DFT results

[RPBE at r2SCAN's lattice] beta-silicon nitride, hydrogen in an interstitial position complexed with a titanium-for-silicon substitution, charge +1, C1 symmetry, local vibrational mode: the highest of 4, mainly a stretch of N-H (remark: rough, as the stretch pulls hard on its neighbours): harmonic vibrational frequency = 2445 1/cm
[r2SCAN+rVV10] Hf0.5Zr0.5O2 (polar orthorhombic, Pca2_1) with La on 6.25% of cation sites and O-site vacancies of which 1.56% of O sites are compensating and 3.12% uncompensated, 0 GPa, Hf15Zr15La2O61 quasirandom supercell, single configuration: CN_eff(La) = 6.2, average bond length of La = 2.418 Å, CN_eff(Hf) = 6.6, average bond length of Hf = 2.130 Å, CN_eff(Zr) = 6.3, average bond length of Zr = 2.140 Å
[HSE06 on r2SCAN geometries] a-InGaZnO4, Zn atom (with a share of the trapped electrons; neighbours O at 1.89 and 2.01 Å; nearest metal Ga at 2.48 Å; 1.63 Å from the defect) at an O vacancy (charge 0; the missing O was bonded to 1 Ga and 2 Zn; nearest metals Zn at 1.6 Å, Ga at 1.7 Å, Zn at 1.8 Å, Zn at 2.7 Å and Zn at 3.3 Å) (remark: such values missed their lab check; a learned potential made the glass): ⁶⁷Zn C_Q = 41.8 MHz, asymmetry parameter η of the electric field gradient tensor = 0.31
[harmonic transition-state theory on r2SCAN+rVV10//rev-vdW-DF2] reaction HfNBr* + H* → HfN* + HBr* on Hf/N-terminated HfN(100) (remark: the same calculation in rev-vdW-DF2 missed its lab check on barriers; the program warned about an electronic state; freeing the products takes more than this barrier; only an estimate, as no saddle converged; a reactant or product has no intact minimum): log10 of the forward reaction rate per site in s⁻¹ at unit coverages and 200 °C = -24.9, log10 of the forward reaction rate per site in s⁻¹ at unit coverages and 300 °C = -18.2, log10 of the forward reaction rate per site in s⁻¹ at unit coverages and 400 °C = -13.4
[PBE0-D3(BJ) on r2SCAN+rVV10 geometries] hydrogenated amorphous silicon carbide (SiC:H) with 42% H (modelled as Si40C44H60), reaction Si-CH3 + HF → Si-F + CH4 of one molecule with one Si-CH3 bond, at one 1.85 Å bond picked for a low transition state, with the attacked Si bonded to 4 C, and the leaving C to 3 H and 1 Si at angles of 105°, 111° and 116° to the bond (remark: the same calculation in r2SCAN+rVV10 missed its lab check on reaction energies; the glass is a bond-switching model): energy of reaction (referenced to the free gas and pristine glass, with the byproduct desorbed to the gas phase, negative when favorable) = -1.61 eV
[r2SCAN+rVV10] vacuum-separated HfO2 (-111) slab containing 6 cation layers and constructed from the monoclinic structure (space group P21/c), bare, doped with 1 Y for Hf and 1 interstitial H per 44 Å² cell, dopants in the middle layers (remark: not checked against measurements): average effective coordination number of Y = 6.7, average Y bond length = 2.247 Å, average Bader charge of Y = 2.23 e, shortest Y–H distance = 2.69 Å, change in bond vectors far from the dopant atoms (mean) = 0.01 Å
[one-shot HSE06 on r2SCAN+rVV10 orbitals and geometries] vacuum-separated HfO2 (111) slab containing 5 cation planes and constructed from the non-centrosymmetric orthorhombic structure (space group Pca2_1), polar axis ∥ c, biaxial strain ε = -1.5%, uncapped (remark: this method missed its lab check; the k-mesh can miss a band edge): ionisation energy from the bulk band edge (polarisation's positive face) = 7.02 eV, depth of the bulk valence band maximum below the vacuum level of the negative polar face = 9.47 eV
[scalar-relativistic LDA] aluminum–barium neutral-atom pair in isolation, pair energy minus the sum of the isolated-atom energies, lowest state found (remark: not checked against measurements): two-body interaction energy at 1.2 Å separation = 69.80 eV, two-body interaction energy at 1.3 Å separation = 49.24 eV, two-body interaction energy at 1.4 Å separation = 34.36 eV, two-body interaction energy at 1.5 Å separation = 23.81 eV, two-body interaction energy at 1.6 Å separation = 16.43 eV, two-body interaction energy at 1.8 Å separation = 7.702 eV
[HSE06 ΔSCF on r2SCAN+rVV10 geometries] α-cristobalite SiO2(101) surface with 4.9 single silanol groups per nm², Hf atom (in C6H16HfN2; bonded to 2 N, and to 2 O of the surface) of the adsorbed product of the step O-Hf(NEtMe)3* + H → O-Hf(NEtMe)2* + HNEtMe (earlier: Hf(NEtMe)4 binds at O-H and loses NEtMe as HNEtMe), θ = 0.61 nm⁻² (remark: its lab check passed, but had no case like this; its calibration, in a metal, may not carry over; the product may have lower forms; about the mean of a spin-split line; less sure for a transition metal in a compound): BE(Hf 4f7/2) relative to E_vac of the surface prior to adsorption (single-line experimental calibration) = 20.72 eV
[CCSD(T)//ωB97X-D3(BJ)] process e⁻ + Ag(NH3) → Ag⁻ + NH3 (DEA, gas phase) (remark: not checked against measurements): minimum energy thermochemically required for the reaction at 0 K = -1.05 eV
[rev-vdW-DF2] Ni(CH3N(CH2)CH2CH2N(CH3)CH3)Cl2 adsorbed on Ni/Si-terminated NiSi(111) (remark: some starts fell apart, so it may be short-lived): q_Bader(ads) = -1.59 e, ΔΦ (after minus before adsorption) at one adsorbate per 1.54 nm² = -0.80 eV, largest harmonic frequency of the adsorbed species = 3073 1/cm
[HSE06] diamond cubic silicon, germanium-vacancy complex, charge +1, spin 1/2, about Cs symmetry, nucleus: Si with 4 Si at 2.36 Å, 5.92 Å from the atom with the most spin, mean of 2 alike (remark: sensitive to the k-mesh): net spin within the atom's Voronoi cell = 0.015 electrons, site-projected net spin of s character (PAW sphere) = 0.001 electrons, net p-electron spin within the atom's projector augmented-wave sphere = 0.005 electrons
[r2SCAN + T-matrix] cubic diamond (carbon), manganese substitutional, +1 charge state with 2 unpaired e⁻ (remark: not checked against measurements; leaves out scattering by the defect's spin or reorientation): phonon-scattering resonance frequency f_res = 7.1 THz
[r2SCAN+rVV10] wurtzite Al0.75Sc0.25N doped with 8.33% In on the cation sites, zero stress, one Al32Sc12In4N48 special quasirandom structure (SQS), single-domain (remark: not checked against measurements): piezoelectric stress coefficient e33 = 2.07 C/m², piezoelectric stress coefficient e31 = -0.69 C/m², piezoelectric stress coefficient e15 = -0.30 C/m², e31,f = -1.73 C/m²
[r2SCAN + Boltzmann transport with a constant relaxation time] NiCaGe2 [Cmcm, no. 63], DFT-r2SCAN optimised structure, c0 < a0 < b0 (remark: this method missed its lab check on Hall coefficients for a constant mean free path; a component's sign depends on the scattering that is assumed): ordinary Hall coefficient for B ∥ a and ωcτ ≪ 1 at 295 K (RH < 0 for electrons) = 2.73 ×10⁻¹⁰ m³/C, ordinary RH (B ∥ b, B → 0, 295 K) = 0.316 ×10⁻¹⁰ m³/C, ordinary weak-field Hall coefficient at 295 K with the field along the c axis (negative for electron-like carriers) = 0.969 ×10⁻¹⁰ m³/C, ordinary ⟨RH⟩ (295 K, B → 0, orientation average) = 1.34 ×10⁻¹⁰ m³/C
[r2SCAN+rVV10] polar orthorhombic (Pca21) HfO2 with Gd on 6.25% of the cation sites and compensating vacancies on 1.56% of the O sites, (001) film at +3% biaxial strain, one quasi-random Hf30Gd2O63 cell (remark: not checked against measurements): εr^S (static, mean) = 25.6, εzz^S (static, z along the film normal) = 27.0, mean optical dielectric constant = 4.65, static k value along the long a-axis at fixed strain = 20.4, static dielectric constant along b at fixed strain = 29.4, static dielectric constant along the polar c axis at fixed strain = 27.0
[r2SCAN+rVV10] bare W(110) slab, reaction C4H12NSi* + H2 → C4H13NSi + H* at a full inhibitor layer of bis(dimethylamino)dimethylsilane (bound by SiMe2(NMe2)2 → SiC4H12N* + C2H6N*; 1.3 per nm²), A = 1.48 nm² per cell (remark: the saddle covers only an earlier part of the step; the saddle may be that of another motion): Bader charge on the reacting Si atom in the transition state = 1.83 e, Bader charge on the reacting C atom in the transition state = -0.78 e, Bader charge on the reacting N atom in the transition state = -1.45 e
[r2SCAN] Si-doped In2O3 (Ia-3, 9.5×10²⁰ cm⁻³, 3.12% of In sites substituted), ordered array of neutral impurities, 6 nearest-neighbor O, pure host's r2SCAN lattice, local symmetry -3, spin-orbit coupling neglected (remark: the same calculation in HSE06 missed its lab check; another form is close in energy, and other methods may prefer it): Fermi level relative to the valence band maximum = 2.755 eV, blue shift of the absorption edge = 1.122 eV, optical effective mass of electrons m*_opt = 0.397 mₑ, unscreened Drude plasma energy = 1.82 eV
[ωB97M-V//PBE0-D3(BJ) in PySCF] gas-phase reaction Al(CH3)3 → Al(CH2)(CH3) + CH4 (remark: this method missed its lab check on main-group barriers): activation enthalpy ΔH‡ at 298 K, one step = 322.6 kJ mol⁻¹
[r2SCAN+rVV10] 2L MoSe2 (3R, AbA/BcB), 4 GPa out-of-plane compression, bottom-to-top site notation, anions capitalized (remark: not checked against measurements): interlayer electron transfer (bottom to top) = 3.32 ×10¹² cm⁻²
[PBEsol ΔSCF on HSE06 geometries] SiO2 on the polar faces of GaN, Si atom (bonded to 4 O at 1.57 to 1.82 Å; 2.8 Å from the defect's centre; 4.0 Å into the amorphous SiO2 from the interface at the Ga face (0001) of GaN) at an O vacancy (charge +2; 3.6 Å into the amorphous SiO2 from the interface at the Ga face (0001) of GaN) in a stack (remark: atoms' shifts narrowly missed their lab check; one small model of the interface; atoms move off their sites; the frozen core made Si's shifts 12% too large in test molecules): Si 2p core-level shift relative to the same atom in the defect-free structure = 1.84 eV, Si 2p ΔBE, initial-state part (with defect minus without, same atom) = 1.92 eV, final-state component of the Si 2p CLS vs. the same atom in the defect-free cell = -0.08 eV
[RPBE-D3//r2SCAN+rVV10] SiCl4 on the AlN(10-10) surface, terminated by F on the outermost Al and H on the outermost N, one per atom, associative (non-dissociative) adsorption at 1.08 nm⁻² (remark: not checked against measurements): adsorbate binding energy Eb (more negative = stronger binding) = -0.41 eV
[transition-state theory on optB88-vdW//r2SCAN+rVV10] bare Cu(111) slab, reaction C2H3O2* → C2H3O* + O* at a full inhibitor layer of acetic acid (bound by AcOH → C2H3O2* + ½ H2; 6.7 per nm²), A = 1.48 nm² per cell (remark: r2SCAN+rVV10 missed its lab check on layers' densities and losses; faster ways of decomposing weren't searched; the product can fall back, so it assumes a further step that takes 1 s; the products may lie far above their lowest places): log10 of the net turnover frequency in s⁻¹ at 150 °C, neglecting competing reactions = -27.6, log10 of the net turnover frequency in s⁻¹ at 250 °C, neglecting competing reactions = -22.3, log10 of the net turnover frequency in s⁻¹ at 350 °C, neglecting competing reactions = -18.7, log10 of the net turnover frequency in s⁻¹ at 450 °C, neglecting competing reactions = -16.1
[CCSD(T)//ωB97X-D3(BJ)] process e⁻ + P(OH)2 → P(OH) + OH⁻ (dissociative attachment, gas phase) (remark: not checked against measurements): minimum energy thermochemically required for the reaction at 0 K = 2.25 eV